Computed values

## Ta3VO10 in Pm, on the lattice of Ta3NbO10
GGA-PBEsol results
hole mass (harmonic mean over directions): 2.972 m_e

## MgHfO3 in P4mm, on the lattice of MgTiO3
optB88-vdW results
remark: doubtful
hole mass (harmonic mean over directions): 1.443 m_e

## AuClILi in Pmm2
PBE+D3 results
remark: doubtful
hole mass (harmonic mean over directions): 0.504 m_e

## ordered Mg0.5Zn0.5Te in P-4m2
SCAN results
hole mass (harmonic mean over directions): 0.314 m_e

## Mg2O3Zn in P-3m1, +3% axial strain in the [0001] direction
GGA-PBEsol results
hole mass (harmonic mean over directions): 1.046 m_e

## cesium oxide in R-3m, under +4.5% shear between [0001] and [1-100]
GGA-PBE results
remark: doubtful
hole mass (harmonic mean over directions): 3.429 m_e

## SbAlSe2Te in R3m
PBE+D3(BJ) results
remark: doubtful: the gap is so narrow that the bands may be inverted
hole mass (harmonic mean over directions): 0.233 m_e

## MgCd4ZnS6 in P3m1, -1.2% biaxial strain in the (10-10) plane
r²SCAN results
hole mass (harmonic mean over directions): 0.539 m_e
energy relative to the unstrained cell: 2.061 meV/atom
mean in-plane stress, positive in tension: -1.059 GPa

## ordered MgS0.875Se0.125 in P3m1, -0.5% axial strain in the [0001] direction
GGA-PBE results
hole mass (harmonic mean over directions): 0.695 m_e

## Al2InGa3As6 in P31m, +0.8% biaxial strain in the (0001) plane
GGA-PBEsol results
hole mass (harmonic mean over directions): 0.097 m_e
energy relative to the unstrained cell: 1.417 meV/atom
mean in-plane stress, positive in tension: 1.188 GPa

## CaHf2O6Pb in Amm2
GGA-PBE results
hole mass (harmonic mean over directions): 0.589 m_e

## ordered Mg0.25Zn0.75O in Pmm2, -0.8% axial strain in the [100] direction
GGA-PBEsol results
remark: doubtful
hole mass (harmonic mean over directions): 0.598 m_e

## Li2MoO6Zr in R3, under 5 GPa pressure
GGA-PBEsol results
hole mass (harmonic mean over directions): 1.971 m_e

## nitratine (sodium nitrate)
GGA-PBE results
remark: doubtful
hole mass (harmonic mean over directions): 7.067 m_e

## Al3B2InN6 in P3m1
GGA-PBEsol results
hole mass (harmonic mean over directions): 0.701 m_e

## ordered Ga0.5Al0.5P in P3m1, +1.6% strain along [0001], no Poisson relaxation
r²SCAN results
hole mass (harmonic mean over directions): 0.333 m_e

## Mo3S6Se2W in Cm
r2SCAN+rVV10 results
hole mass (harmonic mean over directions): 0.776 m_e

## zirconium silicate in Cmmm
GGA-PBE results
hole mass (harmonic mean over directions): 1.749 m_e

## stannite-type CuGaS4Zn2, +2% axial strain in the [001] direction
r²SCAN results
hole mass (harmonic mean over directions): 0.528 m_e
energy relative to the unstrained cell: 1.499 meV/atom
uniaxial stress, positive in tension: 1.302 GPa

## O13Pb4Sb2Ti2 in Imm2, (100)-plane biaxial strain: +1.5%
LDA results
remark: doubtful
hole mass (harmonic mean over directions): 0.997 m_e

## indium oxide in C2/m, +2% biaxial strain in (100), no Poisson relaxation
r2SCAN+D4 results
remark: doubtful
hole mass (harmonic mean over directions): 2.253 m_e

## ordered GeS0.5Se0.5 in P2_1/m, +1.5% strain along [010], no Poisson relaxation
rev-vdW-DF2 results
hole mass (harmonic mean over directions): 0.534 m_e
energy relative to the unstrained cell: 1.227 meV/atom
uniaxial stress, positive in tension: 1.304 GPa

## LiAuO in Cmme
revPBE results
hole mass (harmonic mean over directions): 0.530 m_e

## C2SiTi in R3m, -1.6% axial strain in the [0001] direction
GGA-PBEsol results
hole mass (harmonic mean over directions): 1.338 m_e
energy relative to the unstrained cell: 3.046 meV/atom
uniaxial stress, positive in tension: -5.219 GPa